DFT results

According to HSE06 on r²SCAN geometries, an In atom (neighbours O at 2.08, 2.16, 2.17, 2.20, 2.25 and 2.32 Å; nearest metal Ga at 2.97 Å; 4.4 Å from the defect) at an O vacancy holding two H (charge +1; as two H on metals; the missing O was bonded to 2 In, 1 Ga and 1 Zn; nearest metals Ga at 2.1 Å, In at 2.2 Å, Zn at 2.3 Å, In at 2.5 Å and Zn at 3.2 Å) in amorphous InGaZnO₄ (remark: a learned potential made the glass; the structure isn't a minimum in HSE06; this form is never the stable one in HSE06) has a net s spin on the atom (in its PAW sphere) of -0.002 electrons, a net p spin on the atom (in its PAW sphere) of 0.004 electrons and a net d spin on the atom (in its PAW sphere) of 0.005 electrons.